First-principles data

Ba3SiI2 in No. 70 / r2SCAN meta-GGA / energy of formation: -1.4 eV per atom